DFT results

SnCdSeTe (Pm, monoclinic)
functional: DFT-LDA
remark: without LO-TO splitting
highest zone-center phonon frequency: 149 cm-1